Computed values

| crystal | symmetry | case | functional | remark | specific surface energy [J/m²] |
|---|---|---|---|---|---|
| Tl2Cu2GeTe4 | Ibam | (112)-oriented surface | r²SCAN | perhaps lowered by a distortion | 0.2 |
| Li2BaPt3 | P6/mmm | (20-21)-oriented surface | r²SCAN | - | 1.1 |
| CoIn3Al8Sb12 | P1 | (01-1)-oriented surface | r2SCAN+rVV10 | - | 0.8 |
| BiSn7O16 | Immm | (010)-oriented surface | r²SCAN | - | 1.0 |
| CaZn2Al2 | I4/mmm | (213)-oriented surface | r2SCAN+rVV10 | - | 1.3 |
| Nb6GaSn | Pm-3 | (111)-oriented surface | r²SCAN | - | 1.9 |
| Ag3Au3In | P63/m | (11-20) surface | r²SCAN | - | 0.9 |
| La3Pt2 | R-3 | (21-31)-oriented surface | r²SCAN | - | 0.8 |
| InSn16(BF4)7F28 | Cm | (11-2) surface | r2SCAN+rVV10 | perhaps lowered by a distortion | 0.3 |
| β-tetraphosphorus pentasulfide | - | (120)-oriented surface | r2SCAN+rVV10 | - | 0.2 |
| CsCl-type TiFe | - | (210)-oriented surface, without spin polarization | r²SCAN | - | 3.2 |
| Ta2CuGa3 | P63/mmc | (11-20)-oriented surface | r²SCAN | - | 1.7 |